First-principles data

Crystal  Case  Theory  Remark  ΔBE(Cl 2p3/2) vs. Cl bonded to Si in SiCl₄(g) [eV]  Initial-state contribution to the Cl 2p3/2 core-level shift relative to Cl bonded to Si in gas-phase SiCl₄ [eV]  Final-state term of ΔBE(Cl 2p3/2) vs. gas-phase SiCl₄ (reference Cl bonded to Si) [eV]
α-cristobalite SiO2(101) with 4.9 single silanols per nm²  Cl atom (in Cl2H2NSi; bonded to Si; one of 2 alike) of the adsorbed product of the step O-SiCl3* + NH3 → O-SiCl2(NH2)* + HCl (earlier: SiCl4 binds at O-H and loses Cl as HCl), coverage 0.61 per nm²  r²SCAN ΔSCF on r²SCAN+rVV10 geometries  not checked against measurements; the product may have lower forms  -0.86  -0.27  -0.59